First-principles data

balanced reaction W(C6H6)2(g) + 18 CH3CH2OH(g) ⟶ W(s) + 12 CH4(g) + 18 CH3CHO(g)
functional: optB88-vdW//rev-vdW-DF2
remark: this method missed its lab check, putting depositions too far uphill
ZPE-uncorrected reaction energy (electronic energies only): -0.04 eV
reaction free energy at 200 °C with each gas at 1 bar: -10.44 eV
reaction free energy at 300 °C with each gas at 1 bar: -12.18 eV
reaction free energy at 400 °C with each gas at 1 bar: -13.92 eV

reaction Si2H6* → 2 SiH3* on Co/Si-terminated CoSi(100) precovered with 0.6 iPr-dad per nm², 1.56 nm² cell, iPr-dad: 1,4-diisopropyl-1,4-diazabutadiene
functional: harmonic transition-state theory on RPBE//rev-vdW-DF2
log10 of the reverse reaction rate per site in s⁻¹ at unit coverages and 300 °C: 5.3
decadic logarithm of the reactive sticking coefficient at 300 °C in the absence of blocking by the layer: 0.0

TaSi2 (space group P6_222), vacancy-mediated migration of Sc, occupying the Ta lattice site, associated with a missing Ta atom
functional: r2SCAN meta-GGA
Bader charge on Sc in the most stable configuration: 1.39 e
magnetic moment of Sc in the lowest-energy state: 0 μB
defect relaxation volume in the ground state: -0.2 Å³
closest Sc-Si contact in the lowest-energy structure: 2.62 Å
closest Sc-Ta contact in the lowest-energy structure: 3.21 Å

indium gallium oxide (amorphous, 1 In per 2 Ga), O atom (bonded to 3 Ga at 1.87 to 1.90 Å), defect-free quenched configuration #6
functional: LAK on r2SCAN geometries
remark: such values missed their lab check; a learned potential made the glass
C_Q(¹⁷O): 6.52 MHz

dissociation of adsorbed cyclo[CH2CH2CH2CH2CH] into cyclo[CH2CH2CH2CHCH]* and H* on Cu(111)
functional: r2SCAN+rVV10//rev-vdW-DF2
remark: not checked against measurements
energy of reaction with all species adsorbed separately: -0.26 eV

NO* on CoSi2(111) (Si-terminated) with 5.4 N per nm² pre-adsorbed, periodic surface cell of 1.12 square nanometres
functional: r2SCAN+rVV10//rev-vdW-DF2
remark: the same calculation in rev-vdW-DF2 missed its lab check on clean surfaces; the surface itself rearranges; the layer rearranges into a higher form than its reference, and a lower one may exist; the layer has a lower arrangement that the search missed; may include a further rebuilding of the surface; the layer is metastable
adsorption energy, with more negative values meaning stronger binding: -2.69 eV

NbSi2 (space group P6222), Ga migration by the vacancy mechanism, on Si's site, paired with a vacancy of Si
functional: r2SCAN meta-GGA
remark: this method missed its lab check
diffusion activation energy at constant vacancy concentration: 0.70 eV

amorphous In-Zn oxide (In:Zn = 2:1), H atom (of a hydroxyl; nearest O at 1.012 and 1.61 Å; its O has In at 2.19 Å (which has 6 O), In at 2.22 Å (6 O), In at 2.25 Å (6 O)) at interstitial H (charge +1; as a hydroxyl; nearest metals In at 2.6 Å, In at 2.7 Å, In at 2.8 Å, In at 2.9 Å and In at 3.0 Å)
functional: LAK on r2SCAN geometries
remark: such values missed their lab check, which had only other elements; a learned potential made the glass
²H NMR quadrupolar coupling parameter C_Q: 0.162 MHz
quadrupolar asymmetry: 0.06

reaction Ru(CH2CHCHCH2)(PhEt)* → Ru(cyclo[C(CH2CH2)CHCHCHCHCH])(CH2CHCHCH2)* + H* on Ru(10-15) precovered with 5.9 CO per nm², 1.69 nm² cell, PhEt: ethylbenzene
functional: harmonic transition-state theory on rev-vdW-DF2
remark: this method missed its lab check on clean surfaces' barriers; an adsorbed state may be short-lived; may be too fast, as any rise to the separated fragments isn't counted
log₁₀ of the forward rate constant kf (s⁻¹) at 200 °C: 1.4
log₁₀ of the forward rate constant kf (s⁻¹) at 300 °C: 3.2
log₁₀ of the forward rate constant kf (s⁻¹) at 400 °C: 4.5

Si(OSiH3)2(CH3)–OSiH3 + HF·H3O⁺ (aqueous Si–O cleavage, low-k OSG cluster model), cluster + 3 explicit waters, 1 mol dm⁻³ etchant as a preassociated complex, alternative path no. 2, associative
functional: DLPNO-CCSD(T)/CBS//B3LYP-D4 plus ωB97M-V/SMD solvation
remark: this method missed its lab check
activation free energy at 25 °C (largest rise from the reactants or any earlier minimum): 96.2 kJ mol⁻¹

cleavage of the Si–C bond of Si(OSiH3)2(OH)–CH3, a molecular model of a low-κ organosilicate dielectric, by a pair of HF molecules in water, 3 additional explicit water molecules, 1 M preassociated etchant, associative pathway
functional: ωB97M-V/SMD//B3LYP-D4
remark: this method missed its lab check
gas-phase electronic contribution to ΔG‡ at 25 °C: 99.1 kJ mol⁻¹
implicit-solvent correction to the activation free energy at 25 °C: 0.1 kJ mol⁻¹
ZPE part of the Gibbs barrier (25 °C): 10.7 kJ mol⁻¹
thermal enthalpy contribution to the Gibbs free energy of activation at 25 °C: -6.0 kJ mol⁻¹
entropy term (-TΔS) of the free energy barrier at 25 °C: 71.3 kJ mol⁻¹

fluorine-terminated (110) face of rutile TiO2 with 5.2 bridging and 5.2 singly coordinated F per nm², etch step *TiF + *O + HF(g) + H2O(g) → *TiF-F + *O-H + H2O(g) (HF splitting its H-F bond over TiF and O, with H2O as the proton's relay), in-plane supercell area: 1.15 nm2
functional: r2SCAN+rVV10
remark: not checked against measurements; a higher saddle may lie on the way; sensitive to the slab's thickness; the product is barely a minimum; the saddle covers only a later part of the step; the saddle covers only part of the step; the surface is metastable, as it has a lower form
reverse barrier height referenced to the adsorbed products: 0.01 eV

formation of [MoO(NH2OH)(OH)3(H2O)] from [MoO(OH)3(H2O)] and NH2OH in aqueous solution, ligand, in any protonation state: hydroxylamine
functional: r2SCAN-D4/SMD//B3LYP-D4 with 12 explicit outer waters
remark: not checked against measurements, and ωB97M-V/SMD's mean absolute error on binding constants is 2.5 log units
log K value for the reaction at 25 °C: 4.1

SiO2 on Si(001), model 3, Si dangling bond (backed by three Si, a centre of the Pb family) with added O near the interface, distance from interface 1 into the Si: 0.9 Å
functional: TASK
remark: one site in one model; a lower structure may be missing; the passivant also bonds to other atoms; includes a wider rearrangement of the stack; its rebonding leaves an atom further out short of a bond; the same calculation in HSE06 missed its lab check
(0/-1) charge transition level above the Si VBM: 0.99 eV

ordered Hf0.5Zr0.5O2 (space group Pc), Si–W defect pair (Si_Hf–W_Hf), polar orthorhombic phase, Hf and Zr in alternate (001) planes, charge +1, spin 1/2, about C1 symmetry, nucleus: Zr with 7 O at 2.05 to 2.26 Å, 3.38 Å from the atom with the most spin
functional: HSE06 hybrid DFT
remark: not checked against measurements
⁹¹Zr quadrupole coupling constant CQ: -21.0 MHz
η_EFG: 0.86

the reaction MoO2Cl2* + Si* → MoO2Cl* + SiCl* on Si-terminated Mo3Si(110) precovered with 11.8 O per nm², 1.35 nm² cell
functional: RPBE//rev-vdW-DF2
remark: the surface itself rearranges; the layer rearranges into a higher form than its reference, and a lower one may exist; an adsorbed state may be short-lived; the layer has a lower arrangement that the search missed; the barrier may be too high, as the path starts above the reactants' lowest state
Ea of the reverse step, with the products adsorbed apart as the reference: 5.19 eV